HSE predicts that the (110) surface of Cs2TaF2Br4 [C2/m] (12.2 Å film) has a work function of 3.6 eV.
r2SCAN+D3(BJ) predicts that a 2D form of trigonal HfS6TaZr [No. 149] (2L) has a work function of 5.3 eV.